When gaseous BrO2 (name: bromine dioxide) is calculated with ωB97M-V//ωB97X-D3(BJ) (remark: not checked against measurements), the vertical EA is 2.25 eV, the adiabatic electron affinity EA_ad is 2.53 eV and the anion VDE is 2.71 eV.
We ran ωB97X-D3(BJ) on the reactant complex of the gas-phase reaction MoOCl4 + Si(OH)(OSiH3)3 → MoO(OH)Cl3 + SiCl(OSiH3)3 (singlet; second reactant: a molecular model of a lone silanol; surface modeled: silica) and found that its separation of the silicon and chlorine atoms between which the reaction forms a bond is 3.40 Å and its Si-Cl Mayer bond order (bond formed by the reaction) is 0.03.
When the reaction Al(N(CH3)2)(EtCp)* → Al(EtCp)* + N(CH3)2* on Al-terminated RuAl(100) is calculated with harmonic transition-state theory on RPBE//rev-vdW-DF2, the log10(k<sub>1</sub>/s⁻¹), forward step, T = 200 °C is 7.4, the log10(k<sub>1</sub>/s⁻¹), forward step, T = 300 °C is 8.5, the log10(k<sub>1</sub>/s⁻¹), forward step, T = 400 °C is 9.3 and the log10 of the site-normalized backward rate constant in s⁻¹ at unit coverages, 300 °C is 13.1.
When clean beta-phase Ga<sub>2</sub>O<sub>3</sub>(010) substrate after WF<sub>6</sub> adsorption (non-dissociative adsorption, θ = 0.73 nm⁻²) is calculated with r2SCAN+rVV10 (remark: the surface is metastable, as it has a lower form; at best metastable, as a reacted form is lower in r2SCAN+rVV10; a bond of the surface opens), the Bader charge on the adsorbate (net, positive for electron loss) is -0.50 e and the change in vacuum level on adsorption is 0.66 eV.
We ran r2SCAN+rVV10 on an antiparallel bilayer of WS2 on MoS2 with its upper layer shifted 5/12 of the cell's long diagonal from AbA AcA stacking (sites lettered from the bottom, anions in capitals, strained to a common lattice, AbA BaB is at 1/3) (remark: not checked against measurements) and found that its energy relative to AbA BaB stacking is 9.34 meV per unit cell, its vertical separation between the closest atomic planes of neighboring layers is 3.188 Å and its electrostatic potential difference (vacuum above minus vacuum below) is 29.3 mV.
We ran r2SCAN-D4//ωB97X-D3(BJ) on the gas-phase dissociation SiCl2(OMe) → SiCl2 + OCH3 (remark: not checked against measurements) and found that its bond dissociation energy at 0 K is 3.11 eV.
When Zr on B's site in zinc-blende BP in F-43m (charge +1, Zr relaxed off the site, no free-carrier scattering, 1e20 defects/cm³) is calculated with r2SCAN + T-matrix and Boltzmann transport (remark: this method missed its lab check on dopants that give free carriers), the lattice thermal conductivity at room temperature with a boundary scattering length of 20 nm is 23.6 W m-1 K-1, the lattice thermal conductivity at room temperature with a boundary scattering length of 100 nm is 45.6 W m-1 K-1 and the lattice thermal conductivity at room temperature with a boundary scattering length of 1000 nm is 68.7 W m-1 K-1.
We ran r2SCAN-D4//ωB97X-D3(BJ) on the gas-phase dissociative electron attachment e⁻ + Ga(C5Me5)Me → GaMe + C5Me5⁻ (remark: not checked against measurements) and found that its minimum energy thermochemically required for the reaction at 0 K is -0.01 eV.
When a 2-atom Co cluster on the bare InP(110) surface (lowest-energy configuration found, surface reaction allowed) is calculated with r2SCAN+rVV10 (remark: an atom lies within the surface; it reacts with the surface, and a lower structure may well be missing), the d<sub>min</sub>(Co-Co) in the cluster is 2.50 Å, the nearest-neighbour distance to surface P is 2.13 Å, the q<sub>B</sub>(cluster) is 0.34 e, the net Hirshfeld spin moment of the cluster is 1.9 μ_B and the energy to detach the cluster from the support with its shape held frozen (positive if bound) is 5.71 eV.
When the reaction Hf(MeCp)2Me2 → Hf(MeCp)2Me* + Me* (Hf(MeCp)2Me2 = dimethylbis(methylcyclopentadienyl)hafnium) on hydroxylated monoclinic ZrO2(-111), with 4.5 bridging OH per nm² (1.33 nm² cell) is calculated with r2SCAN+rVV10 (remark: not checked against measurements), the ΔE<sub>rxn</sub> (separated reactants → adsorbed products, surface annealed) is -1.36 eV.
We ran scalar-relativistic Hartree-Fock on a free pair of neutral nitrogen and rhodium atoms (different orbitals for different spins, lowest state found) (remark: unlike r2SCAN's) and found that its net unpaired electron count at an internuclear distance of 0.7 Å is 2, its net unpaired electron count at an internuclear distance of 1.2 Å is 2 and its net unpaired electron count at an internuclear distance of 1.3 Å is 2.
We ran r²SCAN on a Zn atom (bonded to 5 O; to 4 O without the defect; 2.41 Å from the defect) at interstitial H (charge -1; as a hydroxyl; nearest metals Zn at 2.4 Å, Ga at 2.5 Å, In at 2.5 Å, In at 2.8 Å and Ga at 3.2 Å) in low-density amorphous structure of InGaZnO<sub>4</sub> at 5.53 grams per cubic centimetre (remark: not checked against measurements; a learned potential made the glass; metals trap two of the electrons, and in HSE06 such forms are almost never as stable as charge +1; includes a lasting rearrangement of the glass; without the cell's charged background, about 0.2 eV higher per unit of positive charge; with the core hole its sign may differ) and found that its Zn 1s binding energy shift in the initial-state approximation, relative to the Zn mean in the pristine film is -0.51 eV and its Zn 1s binding energy shift in the initial-state approximation, relative to the same atom without the defect is -0.46 eV.
We ran r²SCAN on an O atom (neighbours Zn at 1.91 Å (which has 4 O), In at 2.04 Å (5 O), In at 2.10 Å (5 O); 3.45 Å from the defect) at an O vacancy holding one H (charge -1; as H on metal; the missing O was bonded to 2 In and 1 Ga; nearest metals Ga at 2.0 Å, In at 2.7 Å, In at 3.0 Å, In at 3.1 Å and In at 3.4 Å) in amorphous mixed oxide of indium, gallium and zinc in the atomic proportions 10:1:1 (remark: such values missed their lab check; a learned potential made the glass; it may ionize in a larger cell; metals trap two of the electrons, and in HSE06 such forms are almost never as stable as charge +1; includes a lasting rearrangement of the glass) and found that its ¹⁷O quadrupole coupling C_Q (eQV_zz/h) is 5.28 MHz and its quadrupolar asymmetry parameter η<sub>Q</sub> is 0.49.
When O_i in a-In-Ga-Zn-O (In:Ga:Zn = 1:3:6) (at a site where it rests at charge 0 as a peroxide ion, with O bonded to Ga at 1.93 Å, Ga at 1.95 Å, and O bonded to Zn at 1.97 Å, Zn at 2.05 Å) is calculated with HISS (remark: a learned potential made the glass; not checked against measurements, and a related check on crystals missed; one site in one model), the (0/−2) thermodynamic transition level below the conduction band edge is 1.66 eV and the (0/−2) thermodynamic transition level above the valence band edge is 2.11 eV.
We ran HSE06 on the Si<sub>i</sub> defect in monoclinic ordered Ga<sub>0.125</sub>Al<sub>0.875</sub>N in Cm, no. 8 (ordered compound, μ<sub>i</sub> set to the pure elements) (remark: a lower state may be missing; not checked against measurements) and found that its formation energy E<sub>f</sub> of the defect with charge -2 for a Fermi level at the top of the valence band is 17.66 eV.
When *SiHBr → *SiBr + *H on t-WSi<sub>2</sub>(112) (tetragonal phase, Si-terminated) is calculated with harmonic transition-state theory on optB88-vdW//rev-vdW-DF2 (remark: the same calculation in rev-vdW-DF2 missed its lab check on barriers; the surface itself rearranges; the barrier may be too low, as DFT didn't follow the whole path), the log10(k<sub>1</sub>/s⁻¹), forward step, T = 200 °C is 6.6, the log10(k<sub>1</sub>/s⁻¹), forward step, T = 300 °C is 7.7 and the log10(k<sub>1</sub>/s⁻¹), forward step, T = 400 °C is 8.5.
When interstitially incorporated H close to where the SiO<sub>2</sub> film meets the 4H-SiC(1-100) substrate (0.9 Å into the amorphous SiO2 from interface 1, bonded to 1 O at charge +1, bonded to 1 O at charge -1, Fermi level at the VBM of 4H-SiC, against H2 molecules) is calculated with r²SCAN (remark: one site in one model; the H stays a proton, with its electrons on the stack's own atoms; not checked against measurements), the defect formation energy in charge state 0 is 0.26 eV and the defect formation energy in charge state -1 is 1.53 eV.
We ran RPBE//rev-vdW-DF2 on the reaction CH2CHC* → CHCHC* + H* on Si-terminated tetragonal MoSi2(112) (remark: not checked against measurements) and found that its energy change of the surface reaction, each species adsorbed on its own is 0.05 eV.
When Ta on La's site in hexagonal La2O3 in P-3m1 is calculated with DD-RSH-CAM, the Ta–O nearest-neighbour bond length for charge -3 is 1.95 Å, the Ta dopant offset from the lattice site at q = -3 is 0.46 Å, the Ta–O nearest-neighbour bond length for charge -4 is 1.96 Å and the Ta dopant offset from the lattice site at q = -4 is 0.46 Å.
We ran r²SCAN on N on O's site in amorphous In-Ga-Zn oxide (In:Ga:Zn = 2:2:1) (remark: a learned potential made the glass; not checked against measurements, and a related check on crystals missed; a single hole may be bound too weakly) and found that its transition energy E(+1/0), standard deviation over sites is 0.35 eV, its transition energy E(0/-1), standard deviation over sites is 0.34 eV, its standard deviation of ε(+1/0) − E<sub>VBM</sub> across sites is 0.37 eV and its standard deviation of ε(0/-1) − E<sub>VBM</sub> across sites is 0.37 eV.
When CH3NCH adsorbed on Si-terminated HfSi(210) (axes b < c < a) is calculated with optB88-vdW//rev-vdW-DF2 (remark: the same calculation in rev-vdW-DF2 missed its lab check), the energy of formation from CH<sub>4</sub>(g), NH<sub>3</sub>(g) and H<sub>2</sub>(g) is 1.68 eV.
We ran r²SCAN on W substituting for Cu at the Σ5 (310)[001] symmetric tilt grain boundary in θ-CuAl2 (one solute atom per 0.91 nm²) (remark: not checked against measurements) and found that its Rice-Wang change in work of separation per solute atom, solute left in its as-cleaved position (negative if embrittling) is 0.26 eV, its change in work of separation per unit area (solute left in its as-cleaved position) is 0.05 J/m2 and its energy to transfer the solute from a substitutional site in bulk CuAl<sub>2</sub> to the free-surface site where cleavage leaves it is -0.04 eV.
We ran LC-ωPBE-D3(BJ)/SMD//B3LYP-D4 with no outer waters on the aqueous conversion of [MoO2Cl2(OH)(H2O)]⁻ (distorted octahedral, singlet) to [MoO2Cl2(OH)]⁻ (square pyramidal, singlet) (atom balance closed with H2O(liq)) (remark: not checked against measurements) and found that its standard-state Gibbs free energy change (25 °C) is -1.5 kJ/mol.
When an H atom (of a hydroxyl; nearest O at 1.005 and 1.68 Å; its O has In at 2.21 Å (which has 6 O), In at 2.33 Å (6 O), In at 2.44 Å (5 O)) at interstitial H (charge +1; as a hydroxyl; nearest metals In at 2.5 Å, In at 2.6 Å, In at 2.7 Å, In at 2.7 Å and In at 3.0 Å) in amorphous In-Ga-Zn oxide (In:Ga:Zn = 5:1:3) is calculated with LAK on r2SCAN geometries (remark: such values missed their lab check, which had only other elements; a learned potential made the glass), the C_Q (e²qQ/h) of ²H is 0.178 MHz and the quadrupolar asymmetry parameter η<sub>Q</sub> is 0.10.